otherwise hydrogen-covered silicon (111) face, gain peak (mostly the Si-H stretch of SiH bonded to three Si) in the infrared difference spectrum (after less before, reacting groups only, field normal to the surface, 20 cm-1 line width) of the step SiH2Cl2(g) → SiHCl2* + H* (at two neighbouring top atoms (bare Si and bare Si)), 1.2 nm² cell
functional: r2SCAN+rVV10
remark: the product may have lower forms
harm. freq.: 2177 1/cm

α-cristobalite SiO2(101) with 4.9 Si-CH3 per nm², band of the symmetric C-H stretch of CH3 bonded to Si (8 modes per cell), 1.6 nm² cell
functional: rev-vdW-DF2
remark: such values missed their lab check in r2SCAN+rVV10
harmonic freq. (intensity-weighted avg.): 2947 1/cm